Computed values

cubic Cu1 Mo1 Nb1 Zr1 [No. 216] | DFT-PBEsol | elastic Debye temperature θ_D: 313.7 K
tetragonal Ca1 Ni2 Y1 [No. 123] | PBEsol+DMFT | calculated bandgap: 0.00 eV
R-phase bismuth ferrite, biaxially strained by -1% in the (10-10) plane | r2SCAN+rVV10 | maximum atom-resolved spin moment: 3.867 μ_B | elastic strain energy: 1.219 meV per atom | mean in-plane normal stress in the tension-positive convention: -1.613 GPa; vs expt.: unstrained BiFeO3 (R3c): ordered moment = 3.8 μB (for Fe, approximate)
tetragonal Ga1 K1 Mg2 S4 [No. 121] | r2SCAN+rVV10+SOC | E_form: -1.42 eV atom⁻¹
tetragonal Cd2 Ti1 [No. 129] | DFT-PBEsol | cell volume per atom: 18.9 Å³ per atom
rhombohedral Hf2 Ni1 V3 [No. 166] | DFT-HSE06 | electronic density of states near the Fermi level (within about 0.2 eV): 0.638 states/eV per atom
tetragonal Mo2 Nb1 [No. 123] | HISS | calculated bandgap: 0.00 eV
rhombohedral ordered Mg0.8Zn0.2S [No. 160], constrained to the Mg4ZnSe5 lattice | DFT-r2SCAN | static dielectric constant: 8.7
tetragonal Ca1 Ir2 Ti2 [No. 139] | rSCAN | calculated bandgap: 0.00 eV
HfZr3V4N4 [I4mm] | DFT-PBEsol | cell volume per atom: 12.4 Å³ per atom
orthorhombic C1 N1 Ti1 W1 [No. 38] | DFT-PBEsol | magnetic moment per atom: 0.05 μB per atom
trigonal In1 N3 Sc2 [No. 164], [0001] axis strained uniaxially by +0.5% | DFT-r2SCAN | elastic strain energy: 0.293 meV per atom | uniaxial stress (+ tensile, − compressive): 1.851 GPa
monoclinic Bi2 O4 Sr1 [No. 12], [001] axis strained uniaxially by +1% | PET-MAD-S 1.6+D3(BJ) (machine-learned potential) | elastic strain energy: 0.206 meV per atom | uniaxial stress (+ tensile, − compressive): 0.354 GPa
orthorhombic Ag1 Sb2 Sn1 [No. 65] | mBEEF (remark: doubtful) | electronic density of states near the Fermi level (within about 0.2 eV): 0.471 states/eV per atom
rhombohedral ordered Mg0.5Cd0.5S0.5Te0.5 [No. 160], biaxially strained by -1% in the (0001) plane | MS1 | calculated lowest direct band-gap energy E_dir: 1.232 eV
monoclinic Mo1 Ni2 [No. 15] | DFT-PBEsol | unit-cell edge length a: 7.769 Å | lattice parameter b: 4.383 Å | length of lattice vector c: 4.946 Å | density: 9.909 g/cm³ | mean nearest-neighbour distance: 2.524 Å | conventional unit-cell parameter β: 121.9 °
monoclinic Co3 Cu2 Ni1 Pt6 [No. 12] | MACE-MPA-0 (machine-learned potential) | bulk elastic modulus: 220 GPa
monoclinic Ca1 Cl1 I1 [No. 12] | HSE06+D3 (remark: without LO-TO splitting) | ω_max(Γ): 239 cm⁻¹
orthorhombic Nb1 Ta2 W5 [No. 25] | r2SCAN+SOC | electronic density of states near the Fermi level (within about 0.2 eV): 0.777 states/eV per atom
rhombohedral ordered YTe0.5Se0.5 [No. 160], [11-20] axis strained uniaxially by -0.75% | PET-OMat-S (machine-learned potential) | elastic strain energy: 0.299 meV per atom | uniaxial stress (+ tensile, − compressive): -0.443 GPa
tetragonal Cl2 Na4 O1 [No. 139] | N12 | average electron effective mass: 0.41 mₑ
orthorhombic Cu2 Ge1 S2 Se1 [No. 44], ε_biax = +1% in the (001) plane, all other strains zero | r2SCAN+D3(BJ)-ATM | electronic density of states near the Fermi level (within about 0.2 eV): 0.043 states/eV per atom | elastic strain energy: 2.035 meV per atom | mean in-plane normal stress in the tension-positive convention: 1.670 GPa
tetragonal ordered Ti0.25Hf0.75 [No. 123] | N12-SX | calculated bandgap: 0.00 eV
trigonal Cr2 Rh9 V1 [No. 164] | DFT-r2SCAN | E_form: -0.23 eV atom⁻¹